Co [P63/mmc], O trapped at a vacancy, ferromagnetic, vacancies in equilibrium, under 1 bar of O2, if no compound forms | RPBE (remark: not checked against measurements) | log10 of the equilibrium concentration of dissolved O in atoms per host atom at 100 °C -17.4 | log10 of the equilibrium concentration of dissolved O in atoms per host atom at 400 °C -11.3 | log10 of the equilibrium concentration of dissolved O in atoms per host atom at 800 °C -8.4